Formula, Theory, Remark, Harmonic free energy of adsorption at 10 Pa (200 °C) [eV], Harmonic free energy of adsorption at 10 Pa (300 °C) [eV], Harmonic free energy of adsorption at 10 Pa (400 °C) [eV]
SiH3OC(CH3)(CHC(CH3)(O)) adsorbed on the Mo(111) surface, optB88-vdW//rev-vdW-DF2, "the same calculation in rev-vdW-DF2 missed its lab check on binding energies; a lower, chelated state may have been missed", -2.25, -1.93, -1.62
C2H6/C54-TiSi2(111) (Si-terminated), rev-vdW-DF2, this method missed its lab check on binding energies, 0.73, 0.91, 1.09
Al(C2H5)Br2 adsorbed on Al-terminated γ-TiAl(110), RPBE//rev-vdW-DF2, the same calculation in rev-vdW-DF2 missed its lab check on binding energies, 0.45, 0.73, 1.00
SiH2I2 adsorbate on the silicon-terminated (112) face of tetragonal-phase WSi2, rev-vdW-DF2, this method missed its lab check on binding energies, 0.66, 0.91, 1.17